MgAu2Al2 (Pmmn, #59) by r2SCAN meta-GGA -> avg. Bader charge (Mg) 1.62 e, avg. Bader charge (Au) -2.48 e, avg. Bader charge (Al) 1.67 e
Pd5In (Cmmm, #65) by r2SCAN meta-GGA -> per-atom electron population of the occupied Pd(4d) states 9.3, Pd 4d-band center vs. EF (occupied states) -2.48 eV, per-atom electron population of the occupied In(5s) states 1.1, In 5s-band center vs. EF (occupied states) -6.34 eV, per-atom electron population of the occupied In(5p) states 1.9, In 5p-band center vs. EF (occupied states) -3.69 eV